First-principles data

Q: What does RPBE give for the (112) surface of OsRh2Ir2 in C2/m?
A: The adsorption energy of whole N2 in RPBE is -0.36 eV.

Q: What does RPBE give for the (0 0 1) surface plane of ThRu₂GeP in I4mm?
A: The adsorption energy of whole N2 in RPBE is -0.40 eV.

Task: estimate the RPBE result for the (1 0 1) surface plane of ZrCoSn in Pnma.
Answer: adsorption energy of whole N2 in RPBE -0.77 eV

Q: What does RPBE give for the (0 1 0) surface plane of Th₂Os₂Pb in Cmmm?
A: The adsorption energy of whole N2 in RPBE is -0.64 eV.

Task: estimate the RPBE result for the (1 1 0) surface plane of TbNiSi₂ in Cmcm.
Answer: adsorption energy of whole N2 in RPBE -0.36 eV

Task: estimate the RPBE result for the (1 1 1) surface plane of LuRu₂ in Fd3̄m.
Answer: adsorption energy of whole N2 in RPBE -0.97 eV

Task: estimate the RPBE result for the (112̄1) surface plane of ThRu₃B₂ in P6/mmm.
Answer: adsorption energy of whole N2 in RPBE -0.81 eV and energy of N2's fragments side by side in RPBE -1.44 eV

Task: estimate the RPBE result for the (010) surface of CaCuAl2 in Cmcm.
Answer: adsorption energy of whole N2 in RPBE -0.20 eV

Q: What does RPBE give for the (0 0 1) surface plane of ReRh₂Pt in P4mm?
A: The adsorption energy of whole N2 in RPBE is -0.40 eV.

Task: estimate the RPBE result for the (111) surface of YOs2B2 in Fddd.
Answer: adsorption energy of whole N2 in RPBE -1.08 eV

Task: estimate the RPBE result for the (1 1 1) surface plane of ThNiC₂ in Amm2.
Answer: adsorption energy of whole N2 in RPBE -0.50 eV

Task: estimate the RPBE result for the (1 3 0) surface plane of V₃SiN in Cmcm.
Answer: adsorption energy of whole N2 in RPBE -0.26 eV

Task: estimate the RPBE result for the (1 0 1) surface plane of HoOsSi in Pnma.
Answer: adsorption energy of whole N2 in RPBE -0.91 eV

Task: estimate the RPBE result for the (10-12) surface of LaNiP in P63/mmc.
Answer: adsorption energy of whole N2 in RPBE -0.61 eV

Task: estimate the RPBE result for the (1 0 1) surface plane of LaPdSn in Pnma.
Answer: adsorption energy of whole N2 in RPBE -0.19 eV

Task: estimate the RPBE result for the (210) surface of NdRhSi in P213.
Answer: adsorption energy of whole N2 in RPBE -0.25 eV

Task: estimate the RPBE result for the (10-10) surface of YNi4Cu in P-6m2.
Answer: adsorption energy of whole N2 in RPBE -0.98 eV